Formula	Symmetry	Case	Theory	Lowest q = 0 optical phonon frequency ν_opt (minus sign if imaginary) [1/cm]
MgSr2Sb2	P-3m1	-	DFT (LDA)	64.95
LuPt2Al3	P6/mmm	-	PET-OMAD-S (machine-learned potential)	-33.03
Zr2N2Te	P63/mmc	+1% biaxial strain in the (0001) plane	DFT (r2SCAN)	67.79
B7P2As3Sb2	R3m	ε_biax = +3.6% in the (11-20) plane	DFT (PBEsol)	61.91